First-principles data

## polar Pca2_1 Hf$_{0.5}$Zr$_{0.5}$O$_2$(001) slab between the O faces of two RuO$_2$(100) electrodes shorted together, 8 cation planes thick, ordered alloy, rutile RuO2 strained to fit the film, abrupt single-domain model, polarization counted from cubic fluorite, with 1/2 O removed and 1/2 F added for each outermost cation at its top interface, polarized away from the top interface, at the interface that the polarization points toward
r2SCAN+rVV10 results
remark: not checked against measurements; the film reconstructed here
areal density of contacts from the film's Hf to the electrode's O: 5.0 per nm²
shortest length of contacts from the film's Hf to the electrode's O: 2.03 Å
mean length of contacts from the film's Hf to the electrode's O: 2.10 Å
areal density of contacts from the film's Hf to the electrode's Ru: 7.6 per nm²
shortest length of contacts from the film's Hf to the electrode's Ru: 2.67 Å
mean length of contacts from the film's Hf to the electrode's Ru: 3.32 Å

## α-quartz GeO2 (space group P3121), interstitial Al, in the lowest form on its migration path
r2SCAN meta-GGA results
remark: not checked against measurements
relaxation volume (charge +1, Fermi level at the valence band top): 28.1 Å³
relaxation volume (charge +1, Fermi level at the conduction band bottom): 34.8 Å³

## the reactant complex of the gas-phase protolysis GeH2(OH)2 + H2O → GeH(OH)3 + H2, singlet
ωB97X-D3(BJ) results
Ge-H distance (bond that the reaction breaks): 1.53 Å
Ge-H Mayer bond order (bond that the reaction breaks): 0.94
H-O distance (bond that the reaction breaks): 0.97 Å
H-O Mayer bond order (bond that the reaction breaks): 0.97
Ge-O distance (bond that the reaction forms): 3.20 Å
Ge-O Mayer bond order (bond that the reaction forms): 0.05

## (0001)-oriented SiC (4H polytype) with one OH bonded to each uppermost silicon atom, band of the O-H stretch of hydrogen-bonded OH bonded to Si (the 2nd highest in wavenumber of 3 such; one mode per cell) at the reacting site after the step O-H* + Hf(NMe2)4 → O-Hf(NMe2)3* + HNMe2, cell area 1.0 nm²
rev-vdW-DF2 results
remark: an idealized termination; the product may have lower forms
harmonic wavenumber: 3289 cm-1

## a-InGaZnO (In:Ga:Zn = 3:2:1), O atom (bonded to 2 Ga and 1 Zn; 2.37 Å from the defect) at an O vacancy holding two H (charge +2; as one H on metal and a hydroxyl; the missing O was bonded to 2 In and 1 Ga; nearest metals In at 2.0 Å, In at 2.1 Å, Ga at 2.8 Å, Ga at 3.0 Å and Ga at 3.4 Å)
r2SCAN meta-GGA results
remark: not checked against measurements; a learned potential made the glass; without the cell's charged background, about 0.2 eV higher per unit of positive charge; with the core hole its sign may differ
initial-state O 1s binding-energy shift (relative to its element's mean in the defect-free film): 0.33 eV
initial-state O 1s binding-energy shift (relative to the same atom without the defect): 0.03 eV

## Si dangling bond backed by two O and one Si near the SiO$_2$/Si(111) interface, 1.4 Å into the amorphous SiO2 from interface 1, total charge +1, reaction: Si-H → bare Si + H in a nearby bond
HISS results
remark: one path at one site in one model; the same calculation in HSE06 missed its lab check
reverse barrier: 0.61 eV

## baddeleyite-type HfO$_2$, La–Li complex (La$_\text{Hf}$–Li$_\text{i}$), ground-state structure at each charge state q
HSE06 hybrid DFT results
remark: not checked against measurements
transition level above valence band (+2/+1): 0.16 eV
pressure coefficient of the transition level's height above the valence band (+2/+1): 30 meV/GPa
pressure coefficient of the transition level's depth below the conduction band (+2/+1): -30 meV/GPa

## reaction Ir(MeCp)(chd)* + O* → Ir(chd)* + cyclo[C(CH3)(O)CHCHCHCH]* on Ir(111) precovered with 7.4 O per nm², 1.61 nm² cell, chd: 1,3-cyclohexadiene
harmonic transition-state theory on rev-vdW-DF2 results
remark: this method missed its lab check on clean surfaces' barriers; an adsorbed state may be short-lived; the path may rise further; only an estimate, as no saddle converged; may be too fast, as any rise to the separated fragments isn't counted
log10 of the forward rate constant in s⁻¹ (200 °C, per site at unit coverages): -8.0
log10 of the forward rate constant in s⁻¹ (300 °C, per site at unit coverages): -4.1
log10 of the forward rate constant in s⁻¹ (400 °C, per site at unit coverages): -1.4

## one Re atom on free-standing monolayer 1H-MoS2 with Re in place of one Mo
rev-vdW-DF2 on r2SCAN+rVV10 geometries results
remark: the same calculation in r2SCAN+rVV10 missed its lab check; a lower state that displaces an atom of the sheet isn't counted
binding energy (at its deepest site, against the free atom, positive if bound): 4.13 eV
energy relative to an adatom on the pristine sheet (at its deepest site): -2.27 eV

## the aqueous oxidation of the Si-Si bond of SiH(SiH3)F-SiH3 (a cluster model of silicon) by H2O2 with HF, 3 further explicit waters, etchant at 1 mol/L, its parts already together, multistep oxidation
DLPNO-CCSD(T)/CBS//B3LYP-D4 plus ωB97M-V/SMD solvation results
remark: this method missed its lab check; a structure keeps a stray imaginary mode
Gibbs energy of the reactant complex relative to the separated reactants (25 °C): 25.5 kJ/mol

## aqueous cleavage of the B-O bond of B(OH)2-OPO(OH)2 (a cluster model of borophosphosilicate glass) by H3PO4, with 3 extra explicit water molecules and 1 M etchant, via an associative route
r2SCAN-D4/SMD//B3LYP-D4 results
remark: this method missed its lab check
Gibbs energy of the product complex relative to the separated reactants (25 °C): -14.2 kJ/mol

## heavily doped AlP (F-43m) with 3.12% substitution of P by Se ([Se] = 7.6×10²⁰ cm⁻³), non-SOC calculation, ordered array of neutral impurities, host at its undoped r2SCAN lattice constants
HSE06 on r2SCAN geometries results
remark: not checked against measurements
shift on doping of the lowest level into which the conduction band edge splits: -0.202 eV
spectral weight of the lowest level into which the conduction band edge splits: 33 %
shift on doping of the second-lowest level into which the conduction band edge splits: -0.003 eV
spectral weight of the second-lowest level into which the conduction band edge splits: 67 %

## Ga$_2$O$_3$ in the amorphous phase, Ga atom (bonded to 4 O; 3.34 Å from the defect) (the higher in shift of 2 such) at an O vacancy (charge 0; the missing O was bonded to 3 Ga; nearest metals Ga at 1.4 Å, Ga at 1.5 Å, Ga at 2.3 Å, Ga at 3.3 Å and Ga at 3.3 Å)
r2SCAN meta-GGA results
remark: not checked against measurements; a learned potential made the glass; with the core hole its sign may differ
initial-state Ga 1s binding-energy shift (relative to its element's mean in the defect-free film): 0.50 eV
initial-state Ga 1s binding-energy shift (relative to the same atom without the defect): 0.07 eV

## InP (space group F-43m), P vacancy at the In core of the 90° Shockley partial, Burgers vector 1/6⟨112⟩, line along ⟨110⟩, glide plane (111), core structure: glide set, with the double-period reconstruction, one defect per 16.7 Å of line
HSE06 on r2SCAN geometries results
remark: the same calculation in r2SCAN missed its lab check in Si; includes the potential of a charged line, which depends on the cell
binding energy to the dislocation (positive if they attract, charge +1): 1.54 eV

## HNMe2 adsorbed on bare monoclinic ZrO2(001), coverage 0.93 per nm², intact
r2SCAN+rVV10 results
remark: the surface is metastable, as it has a lower form
net Bader charge on the adsorbate: 0.10 e
vacuum level shift on adsorption: -0.93 eV

## 1.5×10²¹ cm⁻³ Tl-doped Si$_3$Ge (P-4m2 host, Ge-site dopant fraction 12.5%), atomically ordered alloy, neutral dopants on a regular lattice, r2SCAN cell of the dopant-free crystal, SOC off
HSE06 on r2SCAN geometries results
remark: not checked against measurements
shift of the valence band edge on doping (aligned at the host's cores): 0.362 eV
spectral weight kept by the valence band edge: 82 %
share of the valence band edge on Tl: 11 %
shift of the conduction band edge on doping (aligned at the host's cores): 0.042 eV
spectral weight kept by the conduction band edge: 95 %
share of the conduction band edge on Tl: 7.2 %